- O4 Pb1 Tl2 V1 (Pnma, no. 62): r²SCAN+U heat of formation -1.57 eV atom⁻¹
- In1 N1 Sc2 (P6_3/mmc, no. 194): r2SCAN heat of formation -1.33 eV atom⁻¹
- Al7 C8 Mg4 Y1 (P1, no. 1): r²SCANh heat of formation -0.20 eV atom⁻¹
- GeSi5 (Pbam): r2SCAN heat of formation 0.04 eV atom⁻¹
- N2 Sb1 Ta1 (R-3m, no. 166): r²SCAN+rVV10 heat of formation -0.64 eV atom⁻¹
- Cu1 Li1 S2 (Pnnm, no. 58): r2SCAN heat of formation -0.65 eV atom⁻¹
- zinc tin nitride (P-4m2, no. 115): r2SCAN heat of formation -0.07 eV atom⁻¹
- Fe1 O6 Pd1 Pt1 Sc1 (Cccm, no. 66): r²SCAN+U heat of formation -1.73 eV atom⁻¹
- O7 Sr2 W2 (C2/c, no. 15): r²SCAN+U heat of formation -2.69 eV atom⁻¹
- Ca2PbGe3O9 (P-1), no spin: r2SCAN heat of formation -2.23 eV atom⁻¹
- Ag3 Al1 Be8 Ga2 O14 (P-3m1, no. 164): r2SCAN heat of formation -2.37 eV atom⁻¹
- Be1 Li1 P1 (P6_3mc, no. 186): r²SCAN+rVV10 heat of formation -0.59 eV atom⁻¹
- Li1 Mg2 P1 Sb1 (Cmcm, no. 63): LDA heat of formation -0.55 eV atom⁻¹
- titanium dioxide (Pbcn, no. 60): r2SCAN heat of formation -3.31 eV atom⁻¹; vs lab value: TiO2 (phase not stated): formation enthalpy -224.6 kcal/mol
- O4 Ti1 V2 (Fd-3m, no. 227): r²SCAN+U heat of formation -2.69 eV atom⁻¹
- Bi1 La5 Se7 Sr1 (P1, no. 1): r2SCAN heat of formation -2.18 eV atom⁻¹
- Bi2 Na1 O6 Sb1 (Pa-3, no. 205): r²SCAN+U heat of formation -1.62 eV atom⁻¹
- Mo1 O6 Ra2 Sr1 (I4/m, no. 87): r²SCAN+U heat of formation -2.79 eV atom⁻¹
- Al2 Bi2 Sr1 (R-3m, no. 166): HSE06+D3 heat of formation -0.33 eV atom⁻¹
- barium tetraborate (Pmn2_1, no. 31): r2SCAN heat of formation -2.81 eV atom⁻¹
- Al3 Ga1 O11 Pb1 Pt2 (P6_3mc, no. 186): r2SCAN heat of formation -1.97 eV atom⁻¹
- In1 O3 Sc1 (R-3, no. 148): r2SCAN heat of formation -2.82 eV atom⁻¹
- Pt2 S6 Sn1 (P-31m, no. 162): r²SCAN+rVV10 heat of formation -0.49 eV atom⁻¹
- Li1 Mg3 N8 Zr4 (P-4m2, no. 115): r2SCAN heat of formation -1.47 eV atom⁻¹
- Mg2GaO2(BO3) (C2/c): r2SCAN heat of formation -2.63 eV atom⁻¹
- RbK2InSb2 (Ibam), no spin: r²SCAN+rVV10 heat of formation -0.55 eV atom⁻¹
- Ga1 N3 Y4 (P6_3/mmc, no. 194): r2SCAN heat of formation -1.58 eV atom⁻¹
- Ti3 Tl1 (Pm-3n, no. 223): r2SCAN heat of formation -0.07 eV atom⁻¹
- Ba2 Pb1 (C2/m, no. 12): HSE06 heat of formation -0.63 eV atom⁻¹; vs lab value: Ba2 Pb1 (Pnma): formation enthalpy -201 kJ/mol
- (NO2)B2F7 (C2): r²SCAN+rVV10 heat of formation -2.25 eV atom⁻¹
- BaSn (Cmcm): r2SCAN heat of formation -0.85 eV atom⁻¹
- Ga1 Hg1 Li1 Te3 (C222_1, no. 20): r²SCAN+rVV10 heat of formation -0.53 eV atom⁻¹